Simulation summary

Task: estimate the r2SCAN meta-GGA result for an O atom (of a hydroxyl; neighbours Zn at 2.04 Å (which has 4 O), In at 2.19 Å (5 O), In at 2.48 Å (6 O); H at 0.981 Å; 0.98 Å from the defect) at interstitial H (charge -1; as a hydroxyl; nearest metals Zn at 2.6 Å, In at 2.7 Å, In at 3.0 Å, In at 3.1 Å and In at 3.1 Å) in amorphous oxide with a metal composition of In:Ga:Zn = 2:1:1 (remark: such values missed their lab check; a learned potential made the glass; metals trap two of the electrons, and in HSE06 such forms are almost never as stable as charge +1; includes a lasting rearrangement of the glass).
Answer: oxygen-17 quadrupolar coupling C_Q -5.38 MHz and EFG asymmetry parameter η 0.35

Task: estimate the LAK on r²SCAN geometries result for an O atom (bonded to 2 In and 1 Zn; 3.24 Å from the defect) at an O vacancy (charge +2; the missing O was bonded to 2 In and 2 Zn; nearest metals Zn at 1.9 Å, In at 1.9 Å, Zn at 2.0 Å, In at 2.5 Å and Zn at 3.0 Å) in amorphous oxide of In and Zn in the atomic ratio 1:2 (remark: such values missed their lab check; a learned potential made the glass).
Answer: oxygen-17 quadrupolar coupling C_Q 3.62 MHz

Q: What does LAK on r²SCAN geometries give for an O atom (bonded to 1 In and 4 Zn; 3.49 Å from the defect) at interstitial H (charge +1; as a hydroxyl; nearest metals Zn at 2.2 Å, Zn at 2.3 Å, Zn at 2.5 Å, Zn at 2.8 Å and Zn at 2.9 Å) in amorphous In-Zn oxide (In:Zn = 1:5) (remark: such values missed their lab check; a learned potential made the glass; the sign means little, as η is near 1)?
A: The oxygen-17 quadrupolar coupling C_Q is -2.81 MHz.

Task: estimate the LAK on r²SCAN geometries result for an O atom (neighbours Ga at 1.79 Å (which has 4 O), Ga at 1.88 Å (5 O), Ga at 1.99 Å (5 O); 1.44 Å from the defect) at an O vacancy (charge +2; the missing O was bonded to 3 Ga; nearest metals Ga at 1.6 Å, Ga at 2.1 Å, Ga at 2.2 Å, Ga at 3.1 Å and Ga at 3.3 Å) in amorphous Ga2O3 (remark: such values missed their lab check; a learned potential made the glass; includes a lasting rearrangement of the glass).
Answer: oxygen-17 quadrupolar coupling C_Q 4.19 MHz and EFG asymmetry parameter η 0.44

Task: estimate the r2SCAN meta-GGA result for an O atom (bonded to 3 In; 3.79 Å from the defect) at interstitial H (charge +1; as a hydroxyl; nearest metals In at 2.6 Å, In at 2.7 Å, In at 2.7 Å, In at 2.8 Å and In at 2.8 Å) in amorphous oxide of In and Zn in the atomic ratio 5:1 (remark: such values missed their lab check; a learned potential made the glass).
Answer: oxygen-17 quadrupolar coupling C_Q 5.82 MHz and EFG asymmetry parameter η 0.24

Task: estimate the r2SCAN meta-GGA result for an O atom (bonded to 2 Ga and 1 Zn at 1.82 to 1.99 Å) in amorphous oxide with a metal composition of In:Ga:Zn = 2:3:1 (no defects, quench #5) (remark: such values missed their lab check; a learned potential made the glass).
Answer: oxygen-17 quadrupolar coupling C_Q 5.59 MHz and EFG asymmetry parameter η 0.36

Task: estimate the HSE06 on r²SCAN geometries result for an O atom (bonded to 2 In and 2 Zn; 3.59 Å from the defect) at interstitial H (charge +1; as a hydroxyl; nearest metals Zn at 2.4 Å, In at 2.6 Å, In at 2.8 Å, In at 2.8 Å and In at 3.4 Å) in amorphous oxide of In and Zn in the atomic ratio 2:1 (remark: such values missed their lab check; a learned potential made the glass; includes a lasting rearrangement of the glass).
Answer: oxygen-17 quadrupolar coupling C_Q -2.70 MHz

Task: estimate the HSE06 on r²SCAN geometries result for an O atom (bonded to 3 In and 1 Zn at 2.06 to 2.26 Å) in amorphous oxide with a metal composition of In:Ga:Zn = 3:1:1 (no defects, quench #6) (remark: such values missed their lab check; a learned potential made the glass).
Answer: oxygen-17 quadrupolar coupling C_Q 2.30 MHz

Q: What does r2SCAN meta-GGA give for an O atom (bonded to 3 Ga; 3.88 Å from the defect) at interstitial H (charge +1; as a hydroxyl; nearest metals Ga at 2.5 Å, Zn at 2.6 Å, Ga at 3.2 Å, Zn at 3.3 Å and Ga at 3.3 Å) in amorphous Ga-Zn oxide (Ga:Zn = 2:1) (remark: such values missed their lab check; a learned potential made the glass; includes a lasting rearrangement of the glass)?
A: The oxygen-17 quadrupolar coupling C_Q is 5.85 MHz and the EFG asymmetry parameter η is 0.35.

Task: estimate the LAK on r²SCAN geometries result for an O atom (bonded to 1 In and 2 Ga; 2.92 Å from the defect) at an O vacancy holding one H (charge +1; as H on metal; the missing O was bonded to 3 Ga; nearest metals Ga at 1.9 Å, Ga at 2.1 Å, Ga at 2.4 Å, Ga at 3.4 Å and Ga at 3.6 Å) in amorphous oxide of In and Ga in the atomic ratio 1:5 (remark: such values missed their lab check; a learned potential made the glass; includes a lasting rearrangement of the glass).
Answer: oxygen-17 quadrupolar coupling C_Q 5.42 MHz

Task: estimate the HSE06 on r²SCAN geometries result for an O atom (bonded to 1 In, 1 Ga and 1 Zn at 1.83 to 2.12 Å) in amorphous oxide with a metal composition of In:Ga:Zn = 4:1:1 (no defects, quench #7) (remark: such values missed their lab check; a learned potential made the glass).
Answer: oxygen-17 quadrupolar coupling C_Q 3.15 MHz

Q: What does LAK on r²SCAN geometries give for an O atom (bonded to 2 In and 1 Ga; 2.99 Å from the defect) at an O vacancy (charge +2; the missing O was bonded to 1 In and 2 Ga; nearest metals Ga at 2.0 Å, In at 2.1 Å, In at 2.8 Å, Ga at 3.0 Å and Ga at 3.1 Å) in amorphous InGaZnO4 generated with a cooling rate of 270 K/ps (remark: such values missed their lab check; a learned potential made the glass)?
A: The oxygen-17 quadrupolar coupling C_Q is 4.58 MHz.